| formula | symmetry | theory | remark | mean electron effective mass [electron masses] |
|---|---|---|---|---|
| WMo3O8F8 | No. 44 | r2SCAN+rVV10 | - | 0.85 |
| MgPb4S5 | No. 79 | DFT-PBEsol | - | 0.22 |
| Ga2AlB3N6 | No. 157 | DFT (LDA) | - | 0.59 |
| Ga5AlSi6P6 | No. 8 | DFT-PBEsol | doubtful | 0.33 |
| AlSc2Cu3SiSe8 | No. 81 | DFT-r2SCAN | - | 0.65 |
| Zn2SeTe | No. 122 | SG4 | - | 0.09 |
| HfCu2S3 | No. 12 | SOGGA | - | 0.84 |
| Ga2Zn2N2SO | No. 6 | DFT-HSE06 | - | 0.19 |